| Compound | Space group | Functional | Result |
|---|---|---|---|
| In | Cmcm | optB88-vdW | density of states N(E) averaged over approximately E_F ± 0.4 eV 0.480 states/eV per atom |
| La₄S₄TeSe | C2/m, #12 | DFT (PBEsol) | Θ_D (elastic) 185.5 K |